First-principles data

PrKTe₄ (space group P4/nbm) by r2SCAN+rVV10 → K/μ 1.57, longitudinal speed of sound 3.15 km s⁻¹, shear sound velocity 1.85 km s⁻¹, average sound speed v_avg 2.05 km s⁻¹, θ_Debye 186 K, minimum lattice thermal conductivity κ_min 0.36 W/mK